Formula & Space group & Case & Method & Result \\
\hline
CdHg₂S₃ & #5 & zinc at the mercury position, 1/8 substitution & vdW-DF-cx & computed width of the largest electronic gap close to E_F 1.174 eV; computed E_LUMO − E_HOMO 1.174 eV \\
Mg2OS & Pmmn & P substituting for S, 1 in 8 & DFT-LDA & total magnetization of the cell 1 μ_B; highest spin magnetic moment among all atomic sites 0.628 μ_B \\